| Formula | Space group | Case | Functional | Remark | E_form [eV] |
|---|---|---|---|---|---|
| Zr2In3Al3 | P-4m2 | neutral Al-on-In antisite (next to 4 Al, 4 In and 4 Zr), 32-atom cell, from the pure elements | DFT (LDA) | doubtful: it includes the strain energy of another functional's geometry | -0.09 |
| cubic Ag1 Se1 | F4̄3m | neutral Ag vacancy, 32-atom supercell, Ag-rich conditions | DFT-PBEsol | doubtful | 0.97 |
| marcasite-type ruthenium diantimonide | - | neutral Ru vacancy, 24-atom supercell, Ru-rich conditions | DFT-PBE | - | 1.77 |
| hexagonal Mo1 Se4 W1 | P6̄m2 | neutral Se vacancy (next to 3 Mo), supercell size: 24 atoms, reference: pure elements | PBE+D3(BJ) | - | 3.17 |
| trigonal Hf1 N3 Ti1 Zr1 | P3m1 | neutral N vacancy (next to 3 Hf and 3 Ti), supercell size: 24 atoms, reference: pure elements | DFT-PBE | - | 2.96 |
| icosahedral boron arsenide (B₆As) | - | neutral As-on-B antisite defect (next to 6 B), 28-atom supercell, As-rich conditions | DFT-PBE | - | 4.64 |
| trigonal C1 Ge3 | P3m1 | neutral H interstitial, 36-atom supercell, Ge-rich conditions | DFT-PBEsol | - | -0.07 |
| trigonal Ga1 In3 Se2 Te2 | P3m1 | neutral Ga vacancy, supercell size: 32 atoms, reference: pure elements | PBE+D3(BJ) | - | 1.99 |
| monoclinic Al2 Ga4 N1 P5 | C2 | neutral Ga self-interstitial, supercell size: 36 atoms, reference: pure elements | r²SCAN+D3(BJ)+SOC | doubtful: it includes the strain energy of another functional's geometry | 3.43 |
| zinc-blende GaP | F-43m | neutral P interstitial, 32-atom cell, Ga-rich | DFT-PBEsol | - | 4.69 |
| trigonal Ga1 In2 P3 | P3m1 | neutral In-on-P antisite defect (next to 4 In), 24-atom supercell under +0.5% (0001) biaxial strain ({111} of the parent cubic lattice), pure-element chemical potentials | DFT-PBEsol | doubtful | 2.20 |
| Fe5CoPd2Ni2 | P2/m | neutral Fe-on-Ni antisite, 30-atom cell, from the pure elements | DFT-PBE | - | 0.41 |